First-principles data

formula & system & method & remark & result \\
\hline
pair of hydrogen atoms in a single oxygen vacancy in a-InGaZnO4 at a low density of 5.53 g/cm³ & Fermi level at the CB minimum, reservoirs ½O2 and ½H2 & HSE06 (relaxed in HSE06) & a learned potential made the glass; not checked against measurements & standard deviation of the site-dependent formation energy for the charge state q = +2 0.42 eV; standard deviation of the site-dependent formation energy for the charge state q = 0 0.43 eV \\
an O vacancy in amorphous In-Ga oxide (In:Ga = 1:1) & Fermi level at the conduction band minimum, against ½O2 & DD-PBE0 & a learned potential made the glass; not checked against measurements & standard deviation of the site-dependent formation energy for the charge state q = +2 0.77 eV \\
a-In-Zn-O (In:Zn = 1:5) containing an F_i defect & electron chemical potential at the CBM, ½F2 as the reservoir & HISS & a learned potential made the glass; not checked against measurements & standard deviation of the site-dependent formation energy for the charge state q = -1 0.44 eV \\
a-In-Ga-O (In:Ga = 2:1) containing an F_i defect & electron chemical potential at the CBM, ½F2 as the reservoir & HSE06 hybrid DFT & a learned potential made the glass; not checked against measurements & standard deviation of the site-dependent formation energy for the charge state q = -1 0.33 eV \\
interstitial Cl in amorphous In-Ga-Zn oxide (In:Ga:Zn = 3:1:1) & Fermi level at the conduction band minimum, against ½Cl2 & HSE06 (relaxed in HSE06) & a learned potential made the glass; not checked against measurements & standard deviation of the site-dependent formation energy for the charge state q = -1 0.34 eV \\
two H at a single O vacancy site in amorphous In Ga Zn oxide with In, Ga and Zn in the atomic ratio 2:1:2 & Fermi level at the CB minimum, reservoirs ½O2 and ½H2 & HISS & a learned potential made the glass; not checked against measurements & standard deviation of the site-dependent formation energy for the charge state q = +2 0.50 eV; standard deviation of the site-dependent formation energy for the charge state q = 0 0.41 eV \\
H interstitial in amorphous In-Ga-Zn-O (In:Ga:Zn = 2:3:1) & electron chemical potential at the CBM, ½H2 as the reservoir & HSE06 (relaxed in HSE06) & a learned potential made the glass; not checked against measurements; some of its traps are shallow in r2SCAN, and may ionise in a larger cell & standard deviation of the site-dependent formation energy for the charge state q = -1 0.46 eV \\
nitrogen incorporated in place of oxygen in an amorphous oxide of In, Ga and Zn in the atomic ratio 1:2:1 & Fermi level at the CB minimum, reservoirs ½N2 and ½O2 & HISS & a learned potential made the glass; not checked against measurements, and a related check on crystals missed; a single hole may be bound too weakly & standard deviation of the site-dependent formation energy for the charge state q = 0 0.21 eV \\
F interstitial in amorphous In-Ga-Zn-O (In:Ga:Zn = 5:1:6) & electron chemical potential at the CBM, ½F2 as the reservoir & HISS & a learned potential made the glass; not checked against measurements & standard deviation of the site-dependent formation energy for the charge state q = -1 0.31 eV \\
an O vacancy holding two H in amorphous In-Ga-Zn oxide (In:Ga:Zn = 1:1:4) & Fermi level at the conduction band minimum, against ½O2 and ½H2 & r2SCAN meta-GGA & a learned potential made the glass; not checked against measurements & standard deviation of the site-dependent formation energy for the charge state q = +2 0.31 eV; standard deviation of the site-dependent formation energy for the charge state q = 0 0.42 eV \\
interstitial H in amorphous In-Ga-Zn oxide (In:Ga:Zn = 3:1:2) & Fermi level at the conduction band minimum, against ½H2 & HISS & a learned potential made the glass; not checked against measurements & standard deviation of the site-dependent formation energy for the charge state q = +1 0.23 eV; standard deviation σ of the site-resolved formation energies at charge -1 (hydridic H only at charge -1) 0.35 eV \\
a-Ga-Zn-O (Ga:Zn = 1:5) containing an O_i defect & electron chemical potential at the CBM, ½O2 as the reservoir & DD-PBE0 & a learned potential made the glass; not checked against measurements, and a related check on crystals missed & standard deviation of the site-dependent formation energy for the charge state q = 0 0.14 eV; standard deviation of the site-dependent formation energy for the charge state q = -2 0.20 eV \\
O vacancy occupied by a single H atom in amorphous In-Ga-Zn-O (In:Ga:Zn = 4:1:1) & Fermi level at the CB minimum, reservoirs ½O2 and ½H2 & HSE06 hybrid DFT & a learned potential made the glass; not checked against measurements; some of its traps are shallow in r2SCAN, and may ionise in a larger cell & standard deviation of the site-dependent formation energy for the charge state q = -1 0.48 eV \\
an O vacancy in amorphous In-Ga oxide (In:Ga = 1:2) & Fermi level at the conduction band minimum, against ½O2 & HISS & a learned potential made the glass; not checked against measurements & standard deviation of the site-dependent formation energy for the charge state q = +2 0.89 eV \\
F on O's site in amorphous In-Zn oxide (In:Zn = 1:2) & Fermi level at the conduction band minimum, against ½F2 and ½O2 & r2SCAN meta-GGA & a learned potential made the glass; not checked against measurements; some sites trap no further electrons & standard deviation of the site-dependent formation energy for the charge state q = +1 0.27 eV \\
chlorine incorporated in place of oxygen in an amorphous oxide of In, Ga and Zn in the atomic ratio 3:2:1 & Fermi level at the CB minimum, reservoirs ½Cl2 and ½O2 & r2SCAN meta-GGA & a learned potential made the glass; not checked against measurements & standard deviation of the site-dependent formation energy for the charge state q = +1 0.63 eV \\
interstitial H in amorphous In-Zn oxide (In:Zn = 5:1) & Fermi level at the conduction band minimum, against ½H2 & HISS & a learned potential made the glass; not checked against measurements & standard deviation of the site-dependent formation energy for the charge state q = +1 0.30 eV; standard deviation σ of the site-resolved formation energies at charge -1 (hydridic H only at charge -1) 0.39 eV \\
interstitial O in amorphous In-Ga-Zn oxide (In:Ga:Zn = 1:3:6) & Fermi level at the conduction band minimum, against ½O2 & DD-PBE0 & a learned potential made the glass; not checked against measurements, and a related check on crystals missed & standard deviation of the site-dependent formation energy for the charge state q = 0 0.25 eV; standard deviation of the site-dependent formation energy for the charge state q = -2 0.32 eV \\
missing oxygen atom in amorphous In-Ga-Zn oxide with In, Ga and Zn in the atomic ratio 5:1:3 & electron chemical potential at the CBM, ½O2 as the reservoir & HSE06 hybrid DFT & a learned potential made the glass; not checked against measurements & standard deviation of the site-dependent formation energy for the charge state q = +2 0.56 eV \\
chlorine incorporated in place of oxygen in an amorphous oxide of In, Ga and Zn in the atomic ratio 1:1:2 & Fermi level at the CB minimum, reservoirs ½Cl2 and ½O2 & HSE06 (relaxed in HSE06) & a learned potential made the glass; not checked against measurements & standard deviation of the site-dependent formation energy for the charge state q = +1 0.42 eV \\
Cl-for-O substitution in amorphous In-Ga oxide with 3 In to every 1 Ga & Fermi level at the CB minimum, reservoirs ½Cl2 and ½O2 & DD-PBE0 & a learned potential made the glass; not checked against measurements; the sites that gave a value needn't be typical; some sites trap no further electrons; some of its traps are shallow in r2SCAN, and may ionise in a larger cell & standard deviation of the site-dependent formation energy for the charge state q = -1 0.88 eV \\
N on O's site in amorphous In-Ga-Zn oxide (In:Ga:Zn = 1:4:1) & Fermi level at the conduction band minimum, against ½N2 and ½O2 & DD-PBE0 & a learned potential made the glass; not checked against measurements, and a related check on crystals missed; a single hole may be bound too weakly & standard deviation of the site-dependent formation energy for the charge state q = 0 0.23 eV \\
a-In-Zn-O (In:Zn = 1:3) containing an F_i defect & electron chemical potential at the CBM, ½F2 as the reservoir & HISS & a learned potential made the glass; not checked against measurements & standard deviation of the site-dependent formation energy for the charge state q = -1 0.23 eV \\
F interstitial in amorphous In-Ga-Zn-O (In:Ga:Zn = 10:1:1) & electron chemical potential at the CBM, ½F2 as the reservoir & HSE06 (relaxed in HSE06) & a learned potential made the glass; not checked against measurements & standard deviation of the site-dependent formation energy for the charge state q = -1 0.32 eV \\
interstitial Cl in amorphous In-Ga-Zn oxide (In:Ga:Zn = 2:1:1) & Fermi level at the conduction band minimum, against ½Cl2 & HSE06 (relaxed in HSE06) & a learned potential made the glass; not checked against measurements & standard deviation of the site-dependent formation energy for the charge state q = -1 0.64 eV \\
interstitial F in amorphous In-Ga oxide (In:Ga = 1:5) & Fermi level at the conduction band minimum, against ½F2 & HISS & a learned potential made the glass; not checked against measurements & standard deviation of the site-dependent formation energy for the charge state q = -1 0.24 eV \\
interstitial O in amorphous Ga2O3 & Fermi level at the conduction band minimum, against ½O2 & HSE06 (relaxed in HSE06) & a learned potential made the glass; not checked against measurements, and a related check on crystals missed & standard deviation of the site-dependent formation energy for the charge state q = 0 0.26 eV; standard deviation of the site-dependent formation energy for the charge state q = -1 0.34 eV; standard deviation of the site-dependent formation energy for the charge state q = -2 0.40 eV \\